Calculated properties

We ran LDA on YCuPb (P6$_{3}$mc, No. 186) and found that its density of states within about 0.2 eV of the Fermi level is 0.161 states/eV per atom.

We ran GGA-PBEsol on the (100) surface plane of Pt$_{4}$NiCu$_{5}$ (C2/m, No. 12) (13.0 Å thick film) and found that its density of states within about 0.2 eV of the Fermi level is 0.874 states/eV per atom, its spin polarisation near the Fermi level is -20.99 % and its largest spin moment on one atom is 0.653 μB.

We ran GGA-PBEsol on the (110) surface plane of Ta$_{8}$Ru (I4/mmm, No. 139) (6.9 Å thick film) and found that its density of states within about 0.2 eV of the Fermi level is 1.097 states/eV per atom.

We ran WC on Zr2Ag3 (P4/nmm) and found that its density of states within about 0.2 eV of the Fermi level is 0.639 states/eV per atom.